Computed values

[rev-vdW-DF2] solid La(C11H17)3 (C11H17 has SMILES CCc1c(C)c(C)[c-](C)c1C), molecular crystal, space group P-1, 2 formula units per primitive cell: La-C bond length (avg.) = 2.919 Å, minimum intermolecular H–H distance = 2.12 Å, minimum intermolecular C–C distance = 3.40 Å, closest approach of carbon and hydrogen atoms in different molecules = 2.86 Å